{"compound": "AgBS2", "system": "(100) surface slab, about 13 Å thick (on the ordered crystal's own axes), with O for the outermost S", "method": "DFT (PBEsol)", "mean distance to the nearest neighbour [Å]": 1.869, "height between the outermost atoms [Å]": 10.67, "distance from a replaced site to the nearest atom of the rest of the film [Å]": 1.288}
{"compound": "Pd2AuIn2", "space_group": "P4/mbm", "system": "(100) surface, 7.4 Å film", "method": "DFT (r2SCAN)", "mean distance to the nearest neighbour [Å]": 2.754, "distance between the film's outermost nuclei [Å]": 5.943, "shortest distance between two atoms [Å]": 2.717}
{"compound": "Zn4Cu5Ag", "space_group": "P4/mmm", "system": "(110)-oriented surface, 6.2 Å film", "method": "DFT (r2SCAN)", "remark": "doubtful: the cells may differ in a second way, such as a distortion that only some of them made, so their differences needn't come from the stated change", "mean distance to the nearest neighbour [Å]": 2.502, "distance between the film's outermost nuclei [Å]": 4.434, "shortest distance between two atoms [Å]": 2.421}
{"compound": "Pt2RhRu5", "space_group": "P3m1", "system": "(11-20)-oriented surface, 6.8 Å film", "method": "DFT (r2SCAN)", "mean distance to the nearest neighbour [Å]": 2.558, "distance between the film's outermost nuclei [Å]": 5.315, "shortest distance between two atoms [Å]": 2.453}
{"compound": "BiAg5Te6", "space_group": "C2/m", "system": "(010)-oriented surface, 6.2 Å film", "method": "DFT (r2SCAN)", "mean distance to the nearest neighbour [Å]": 2.827, "distance between the film's outermost nuclei [Å]": 4.192, "shortest distance between two atoms [Å]": 2.801}
{"compound": "NaYTl2Cl6", "space_group": "R-3", "system": "(11-20) surface, 15.0 Å film", "method": "hybrid DFT (HSE06)", "mean distance to the nearest neighbour [Å]": 2.716, "distance between the film's outermost nuclei [Å]": 14.12, "shortest distance between two atoms [Å]": 2.532}
{"compound": "Co4Pt5Cu", "space_group": "P4/mmm", "system": "(110) surface, 7.6 Å film", "method": "DFT (r2SCAN)", "mean distance to the nearest neighbour [Å]": 2.600, "distance between the film's outermost nuclei [Å]": 5.747, "shortest distance between two atoms [Å]": 2.582}
{"compound": "Zn2Ge3O8", "space_group": "C2/m", "system": "(100)-oriented surface, 9.6 Å film", "method": "hybrid DFT (HSE06)", "mean distance to the nearest neighbour [Å]": 1.875, "distance between the film's outermost nuclei [Å]": 7.667, "shortest distance between two atoms [Å]": 1.849}
{"compound": "Ag2Au2La", "space_group": "I4/mmm", "system": "(100)-oriented surface, 10.0 Å film", "method": "DFT (r2SCAN)", "mean distance to the nearest neighbour [Å]": 2.840, "distance between the film's outermost nuclei [Å]": 8.100, "shortest distance between two atoms [Å]": 2.726}
{"compound": "Zn2CuTa", "system": "(110) surface slab, about 8 Å thick, with Au for the outermost Cu", "method": "DFT (PBEsol)", "mean distance to the nearest neighbour [Å]": 2.583, "height between the outermost atoms [Å]": 6.179, "distance from a replaced site to the nearest atom of the rest of the film [Å]": 2.586}
{"compound": "ScCa2O3", "system": "(001) surface slab, about 10 Å thick ({110} on the underlying cubic axes), with Mg for the outermost Ca", "method": "DFT (PBEsol)", "mean distance to the nearest neighbour [Å]": 2.165, "height between the outermost atoms [Å]": 8.087, "distance from a replaced site to the nearest atom of the rest of the film [Å]": 2.191}
{"compound": "Ag4PdCa5", "space_group": "P4/mmm", "system": "(101)-oriented surface, 7.1 Å film", "method": "DFT (r2SCAN)", "mean distance to the nearest neighbour [Å]": 2.969, "distance between the film's outermost nuclei [Å]": 6.186, "shortest distance between two atoms [Å]": 2.727}